Computed values

compound, space group, system, theory, result
Nb2C, P-3m1, "+2.4% biaxial strain in the (10-10) plane, other dimensions held", r2SCAN, nearest-neighbor distance averaged over all atoms 2.203 Å; shortest Nb–neighbor distance in the first coordination shell 2.203 Å; longest center-to-vertex distance in the Nb coordination polyhedron 2.232 Å
Zr₃NbN₄, Pm3̄m, lattice fixed to that of Ti₃NbN₄, PBEsol, nearest-neighbor distance averaged over all atoms 2.129 Å; mean distance between the zirconium site and the 6 closest atoms 2.129 Å
CaAu₂Si₂, I4/mmm, lattice fixed to that of CaAu₂Ge₂, r2SCAN, nearest-neighbor distance averaged over all atoms 2.679 Å; mean distance between the silicon site and the 5 closest atoms 2.576 Å
copper iron selenide, P4̄m2, lattice fixed to that of MnFeSe₂, rVV10, nearest-neighbor distance averaged over all atoms 2.429 Å; mean distance between the copper site and the 8 closest atoms 2.481 Å
PbAgBi, P6₃mc, lattice fixed to that of CdAgBi, r2SCAN, nearest-neighbor distance averaged over all atoms 2.869 Å; mean distance between the lead site and the 9 closest atoms 3.229 Å
tetragonal silicon disulfide, I4̄2d, "+3.38% shear, axes [110] and [001]", r2SCAN, nearest-neighbor distance averaged over all atoms 2.135 Å; shortest S–neighbor distance in the first coordination shell 2.132 Å; longest center-to-vertex distance in the S coordination polyhedron 2.143 Å
AlB2-type tantalum diboride, P6/mmm, "+2.4% (101̄0) biaxial strain, out-of-plane dimension fixed", r2SCAN, nearest-neighbor distance averaged over all atoms 2.007 Å; shortest Ta–neighbor distance in the first coordination shell 2.461 Å; longest center-to-vertex distance in the Ta coordination polyhedron 2.483 Å
TaRh₂Ga, P4/mmm, lattice fixed to that of VRh₂Ga, PBEsol, nearest-neighbor distance averaged over all atoms 2.565 Å; mean distance between the tantalum site and the 12 closest atoms 2.736 Å
MgScCu, P6̄2m, lattice fixed to that of MgScRh, r2SCAN, nearest-neighbor distance averaged over all atoms 2.707 Å; mean distance between the copper site and the 9 closest atoms 2.768 Å
Ta₂SiP₃, P4̄m2, lattice fixed to that of Hf₂SiP₃, PBEsol, nearest-neighbor distance averaged over all atoms 2.598 Å; mean distance between the tantalum site and the 9 closest atoms 2.691 Å
Rh₂CuGa, Fm3̄m, lattice fixed to that of Rh₂CuSn, r2SCAN, nearest-neighbor distance averaged over all atoms 2.665 Å; mean distance between the gallium site and the 8 closest atoms 2.665 Å
Au4GeBi2S, I-42m, on the lattice of In4GeBi2S, r2SCAN, nearest-neighbor distance averaged over all atoms 2.694 Å; mean distance between the gold site and the 4 closest atoms 2.789 Å